With r2SCAN+rVV10, we obtain for Bi_Nb in WNbSe₄ (P3̄m1) (25% Bi) a density of electronic states g(E) within roughly 0.4 eV on either side of the Fermi level of 0.378 states/eV per atom.

Calculations on P substituting for S in HfSTe (P3m1) (1 in 9) with PBE+D3(BJ) yield a density of electronic states g(E) within roughly 0.4 eV on either side of the Fermi level of 0.186 states/eV per atom.